1. orthorhombic CrMo$_{2}$Si (Ama2, #40): r2SCAN mean spins with what they induce (Cr) 0.87 μB
2. triclinic NbMnF$_{6}$ (P$\bar{1}$, #2): r²SCAN+U mean spins with what they induce (Mn) 5 μB, mean spins with what they induce (Nb) 1 μB
3. orthorhombic Pt$_{2}$PdCoO$_{6}$ (Cmmm, #65): r²SCAN+U mean spins with what they induce (Co) 3 μB
4. Ag3ReCl7 (Cm): r²SCAN+rVV10 mean spins with what they induce (Re) 3 μB
5. tetragonal WVSb (I4/mmm, #139): r2SCAN mean spins with what they induce (V) 0.50 μB
6. tetragonal AlFeCoO$_{4}$ (P4$_{1}$22, #91): r2SCAN mean spins with what they induce (Co) 2.86 μB, mean spins with what they induce (Fe) 4.85 μB
7. hexagonal Mn$_{2}$SrRaO$_{6}$ (P6$_{3}$/mmc, #194): r2SCAN mean spins with what they induce (Mn) 2.89 μB
8. cubic NiCoSc$_{2}$ (Fm$\bar{3}$m, #225): r2SCAN mean spins with what they induce (Co) 1.04 μB
9. orthorhombic NiCO$_{3}$ (Pnma, #62): r²SCAN+U mean spins with what they induce (Ni) 2 μB
10. orthorhombic PtIrRhV (Pmmm, #47): r2SCAN mean spins with what they induce (V) 0.57 μB
11. rhombohedral MoCrRb$_{2}$N$_{4}$ (R3, #146): r2SCAN mean spins with what they induce (Cr) 1.67 μB
12. trigonal RhSrSbO$_{6}$ (P312, #149): r2SCAN mean spins with what they induce (Rh) 2 μB
13. tetragonal EuSrCs$_{2}$Sb$_{2}$ (P$\bar{4}$m2, #115): r²SCAN+U mean spins with what they induce (Eu) 6.94 μB
14. monoclinic Cr$_{2}$FeKO$_{8}$ (C2/m, #12): r²SCAN+U mean spins with what they induce (Fe) 5 μB
15. cubic MnCr (Pm$\bar{3}$m, #221): r2SCAN mean spins with what they induce (Cr) 3.04 μB, mean spins with what they induce (Mn) 3.76 μB
16. hexagonal FeZr$_{3}$Sc$_{3}$Te$_{2}$ (P$\bar{6}$2m, #189): r2SCAN (remark: With all its spins parallel, the crystal lies 32 meV per spin above this order in r2SCAN, which is far more than in the model. So its spins don't follow the model, and none of these values can be relied on) mean spins with what they induce (Fe) 1.5 μB
17. triclinic C$_{20}$H$_{20}$Cl$_{2}$MnN$_{4}$O$_{2}$ (P$\bar{1}$, #2): r²SCAN+rVV10 mean spins with what they induce (Mn) 5 μB
18. monoclinic Ti$_{4}$Fe$_{2}$Ba$_{2}$O$_{13}$ (C2/m, #12): r2SCAN mean spins with what they induce (Fe) 4.84 μB
19. cubic AuNi$_{4}$Tb (F$\bar{4}$3m, #216): r2SCAN mean spins with what they induce (Ni) 0.35 μB
20. NbVF6 (Fm-3m): r²SCAN+U mean spins with what they induce (Nb) 1 μB, mean spins with what they induce (V) 3 μB
21. monoclinic FeGdCsO$_{3}$ (P2$_{1}$/m, #11): r2SCAN mean spins with what they induce (Gd) 6.96 μB, mean spins with what they induce (Fe) 3.9 μB
22. monoclinic Ta$_{3}$GdO$_{9}$ (C2/m, #12): r2SCAN mean spins with what they induce (Gd) 7 μB
23. trigonal MoMnBaO$_{6}$ (P312, #149): r²SCAN+U mean spins with what they induce (Mn) 3 μB
24. orthorhombic CdGdRbSe$_{3}$ (Cmcm, #63): r²SCAN+rVV10 mean spins with what they induce (Gd) 7 μB